Formula  Symmetry  Theory  Result
LuSc3N2O3  Cm  r²SCAN  highest Γ-point phonon frequency of the simulation cell 765.7 1/cm; enthalpy of mixing ΔH_mix from the C2/m end members Lu4N2O3 and Sc4N2O3 10.65 meV atom⁻¹
Ba2NiPdO6  P-3m1  PET-OMAD-S (machine-learned potential)  highest Γ-point phonon frequency of the simulation cell 608.9 1/cm